DFT results

Within MACE-MPA-0 (machine-learned potential), ScInO₃ (space group R-3) is found to have a volume per atom of 12.6 Å^3/atom.